According to LAK on r2SCAN geometries, an In atom (with a share of the trapped electrons; neighbours O at 2.12, 2.14 and 2.18 Å; nearest metal In at 2.90 Å; 3.11 Å from the defect) at interstitial H (charge -1; as a hydroxyl; nearest metals Ga at 2.5 Å, Ga at 2.6 Å, Zn at 2.6 Å, In at 2.7 Å and Ga at 2.8 Å) in a-InGaZnO4 (cooling rate 270 K/ps) (remark: such values missed their lab check, which had only other elements; a learned potential made the glass; it may ionize in a larger cell; metals trap two of the electrons, and in HSE06 such forms are almost never as stable as charge +1; includes a lasting rearrangement of the glass) has a ¹¹⁵In quadrupolar coupling constant C_Q of -293 MHz and an EFG asymmetry parameter η of 0.13.